Computed values

r2SCAN+SOC run on RhWNb6 (No. 139), (100) facet, 4.6 Å film finished: density of electronic states g(E) within roughly 0.2 eV on either side of the Fermi level = 1.198 states/eV per atom
HSE run on Pd2Ca3 (No. 127), neutral missing Ca atom (v(Ca)) (6-fold site), 30-atom cell, Ca-rich (remark: doubtful: it includes the strain energy of another functional's geometry) finished: formation energy E_f = 2.36 eV